Computed values

hexagonal Mg-La-Pd-In compound Mg₃La₃Pd₂In (space group P-62m), (10-10)-oriented surface, slab thickness = 13.0 Å; SevenNet-l3i5 (machine-learned potential); surface energy σ: 0.6 J/m²
tetragonal rubidium magnesium silver telluride (RbMgAgTe₂) (space group I-4m2), (100)-oriented surface, slab thickness = 13.4 Å; r²SCAN (remark: doubtful: the cells may differ in a second way, such as a distortion that only some of them made, so their differences needn't come from the stated change); surface energy σ: 0.3 J/m²
FrRb2Br3 (space group P-3m1), (10-10) surface, 12.8 Å film; PET-MAD-S 1.6 (machine-learned potential); surface energy σ: 0.3 J/m²
HfRhCuAl (space group F-43m), (110) surface, 8.8 Å film; r²SCAN; surface energy σ: 1.8 J/m²
tetragonal Ca-Ag compound Ca₅Ag (space group P4/mmm), (101)-oriented surface, slab thickness = 11.0 Å; GAM (remark: doubtful: it includes the strain energy of another functional's geometry); surface energy σ: 0.8 J/m²
Mo2PtC (space group P-3m1), (10-10) surface, 7.5 Å film; HSE (remark: doubtful: it includes the strain energy of another functional's geometry); surface energy σ: 2.2 J/m²
monoclinic Bi₂O₂Se (space group C2/c), (100)-oriented surface, slab thickness = 4.1 Å; r2SCAN+D4; surface energy σ: 0.3 J/m²
trigonal cesium lead thallium chloride (CsPbTlCl₆) (space group P312), (11-20)-oriented surface, slab thickness = 7.2 Å; PET-OMAD-S (machine-learned potential); surface energy σ: 0.1 J/m²